Compound, System, Method, Remark, Mean initial-state O 1s binding-energy shift (relative to the same atoms without the defect) [eV]
amorphous Ga-Zn oxide (Ga:Zn = 5:1), "15 O atoms (those within 4 Å of the defect) at an O vacancy (charge +2; the missing O was bonded to 3 Ga; nearest metals Ga at 2.0 Å, Ga at 2.2 Å, Ga at 2.2 Å, Ga at 3.1 Å and Ga at 3.6 Å)", DFT-r2SCAN, "not checked against measurements; a learned potential made the glass; without the cell's charged background, about 0.2 eV higher per unit of positive charge", 0.35
amorphous ternary oxide containing indium and zinc in a mole ratio of 1 to 2, "11 O atoms (those within 4 Å of the defect) at interstitial H (charge -1; as H on metal; nearest metals Zn at 1.6 Å, In at 1.8 Å, Zn at 2.4 Å, Zn at 2.9 Å and Zn at 3.1 Å)", DFT-r2SCAN, "not checked against measurements; a learned potential made the glass; usually not the lowest form at this charge; without the cell's charged background, about 0.2 eV higher per unit of positive charge", -0.18